Computed values

RhNiCu intermetallic [I4mm, no. 107] by SevenNet-0 (machine-learned potential) -> frequency of the lowest Γ-point optical mode (negative values denote imaginary frequencies) 131.9 cm⁻¹
alpha-Sn [Fd3̄m, no. 227], -0.8% uniaxial strain along [001] by PBE -> density of states within about 0.2 eV of the Fermi energy 0.085 states/eV per atom
Ti₂Mo₂C₃Si [P6₃/mmc, no. 194], -0.8% biaxial strain in the (0001) plane by PBE -> lattice parameter a 3.050 Å, c lattice constant 22.96 Å, mass per unit volume 6.314 g/cc, mean NN distance 2.193 Å, minimum first-shell coordination distance d_min of Ti 2.080 Å, maximum first-shell bond length around titanium 2.080 Å
Cu₂MgSiO₄ [P3̄m1, no. 164] by PBE (remark: doubtful) -> density of states within about 0.2 eV of the Fermi energy 0.347 states/eV per atom
wurtzite CdSe by PBEsol -> bulk modulus 52 GPa; vs experimental value: bulk modulus 53.2 GPa (ultrasonics)
Ca₂OsH₆ (calcium osmium hydride) [Fm3̄m, no. 225] by GW (G₀W₀@PBE) -> calculated electronic band gap 4.2 eV
LaLuAl₂O₆ (lanthanum lutetium aluminum oxide) [I4̄2m, no. 121] by SevenNet-0+D3(BJ) (machine-learned potential) (remark: without LO-TO splitting) -> highest optical phonon frequency at Γ 760 cm⁻¹
Li₂NbVF₆ (lithium niobium vanadium fluoride) [R3, no. 146], +2.25% shear strain between [0001] and [11-20] by PBEsol (remark: doubtful) -> mean NN distance 1.979 Å, minimum first-shell coordination distance d_min of Li 1.932 Å, maximum first-shell bond length around lithium 2.131 Å